Computed values

Ti<sub>2</sub>N [P4<sub>2</sub>/mnm], Fe<sub>i</sub> / optB86b-vdW on r2SCAN geometries (remark: not checked against measurements) / E<sub>sol</sub>(Fe) vs. bulk Fe 3.01 eV